Calculations on ScMnAsO [P4/nmm] (ε_biax = +0.5% in the (001) plane) with GGA-PBEsol yield a total magnetic moment per atom of 0.39 μB/atom.
With GGA-PBEsol, we obtain for LaIr2B2N [I4/mmm] (+1.6% uniaxial strain parallel to [001]) an electronic DOS in a window of about ±0.2 eV centered on the Fermi energy of 0.204 states/eV per atom, an energy difference ΔE with respect to the unstrained lattice of 2.558 meV atom⁻¹ and a uniaxial stress (tension positive) of 4.044 GPa.